DFT results

According to r2SCAN+rVV10, Zr3TiIn4Si6Te2 in P21/m has an E_f of -0.56 eV/atom.
At the vdW-DF3-opt2 level, TiSi15Se16S16 in P1 shows an E_f of -0.55 eV/atom.
According to r2SCAN meta-GGA, Gd3Bi2O8 in Cm has an E_f of -2.60 eV/atom.
At the r2SCAN+rVV10 level, Rb4NaVWO4F8 in Cm shows an E_f of -2.91 eV/atom.
According to r2SCAN meta-GGA, Ti3BN in P2_1/m has an E_f of -1.19 eV/atom.
At the r2SCAN meta-GGA level, BaCuSi in P6_3/mmc shows an E_f of -0.31 eV/atom.
According to r2SCAN meta-GGA, NbPd2Pt in Pmn2_1 has an E_f of -0.57 eV/atom.
At the HSE06 hybrid DFT level, Ag23Hg(AsO4)7(SO4) in P1 (no spin) shows an E_f of -0.68 eV/atom.
At the r2SCAN meta-GGA level, HgGa2O4 in Fd-3m shows an E_f of -1.55 eV/atom.
At the r2SCAN+U level, Na6BaTi8O20 in R-3 shows an E_f of -2.98 eV/atom.
At the r2SCAN meta-GGA level, Tl2OsO5 in P2_1/c shows an E_f of -0.99 eV/atom.
At the r2SCAN+rVV10 level, Sn2SeS in Pmc21 shows an E_f of -0.49 eV/atom.
According to r2SCAN+rVV10, SrGa2Te4 in I422 has an E_f of -0.86 eV/atom.
At the r2SCAN meta-GGA level, EuMg11Si12O36 in Pmm2 shows an E_f of -2.79 eV/atom.
At the r2SCAN meta-GGA level, Ti2NbMo2ReRu in Pnma shows an E_f of -0.42 eV/atom.
According to r2SCAN meta-GGA, CuTiTaO5 in C2/m has an E_f of -2.66 eV/atom.
According to r2SCAN meta-GGA, KSr4GdYAl(BO3)6 in P1 has an E_f of -3.09 eV/atom.
At the r2SCAN meta-GGA level, Cs12Pd5C10 in R-3 shows an E_f of 0.00 eV/atom.
At the r2SCAN meta-GGA level, PdZr2Te4 in C2/m shows an E_f of -0.91 eV/atom.
According to GGA-PBEsol, Pt4Sn in P4/m has an E_f of -0.28 eV/atom.
According to r2SCAN meta-GGA, Na2B5C2N3 in C2221 has an E_f of -0.78 eV/atom.
At the r2SCAN meta-GGA level, LuCuS2 in P6_3mc shows an E_f of -1.55 eV/atom.
According to r2SCAN meta-GGA, In4AlN5 in Cm has an E_f of -0.37 eV/atom.
At the r2SCAN meta-GGA level, Heusler Ru2NbGa in Fm-3m shows an E_f of -0.59 eV/atom.
At the r2SCAN+rVV10 level, Hf6Ga3Ge5Si2Te2 in I-4m2 shows an E_f of -0.61 eV/atom.
As measured, BaSiO3 (P212121) has a formation enthalpy of -1623.6 kJ/mol (298 K). At the HSE06 hybrid DFT level, BaSiO3 (barium metasilicate) in P2_12_12_1 shows an E_f of -3.09 eV/atom.
According to r2SCAN+U, Fe8SiO3(PO4)(P2O7)3 in P1 has an E_f of -2.25 eV/atom.
According to r2SCAN meta-GGA, KBa7Hf8N16 in P4mm has an E_f of -1.49 eV/atom.
According to r2SCAN meta-GGA, Th2CmO6 in Immm has an E_f of -3.79 eV/atom.
At the r2SCAN+rVV10 level, InMoAs22Te12Se24 in Pm shows an E_f of -0.12 eV/atom.
At the GGA-PBEsol level, BaNiC2 in P4/nmm shows an E_f of 0.00 eV/atom.
According to r2SCAN meta-GGA, Si3O6S in P1 has an E_f of -2.70 eV/atom.